Simulation summary

[scalar-relativistic r2SCAN] an isolated pair of neutral F and Br atoms, lowest electronic state found, relative to the separate atoms (remark: not checked against measurements): V(r = 0.15 Å) = 10464.9 eV, V(r = 0.2 Å) = 6061.0 eV, V(r = 0.25 Å) = 3887.2 eV, V(r = 0.3 Å) = 2561.5 eV, V(r = 0.35 Å) = 1740.1 eV, V(r = 0.4 Å) = 1218.7 eV
[scalar-relativistic CCSD(T)] neutral V atom interacting with a neutral Y atom in vacuum, ΔE = E_pair − ΣE_atom, lowest electronic state identified (remark: not checked against measurements): V(r = 0.8 Å) = 309.4 eV, V(r = 0.9 Å) = 186.8 eV, V(r = 1 Å) = 117.5 eV, V(r = 1.1 Å) = 73.60 eV, V(r = 1.2 Å) = 46.01 eV, V(r = 1.3 Å) = 28.49 eV